formula & symmetry & method & remark & enthalpy of mixing ΔH_mix with respect to pure Fm3̄m cobalt and Fm3̄m copper [meV atom⁻¹] \\
\hline
CoCu₃ & #221 & AM05 & doubtful: it includes the strain energy of another functional's geometry & 191.8 \\